Crystal	Space group	Theory	Average volume per atom [Å3/atom]
CoAsS3	C2/m	rev-vdW-DF2	18.2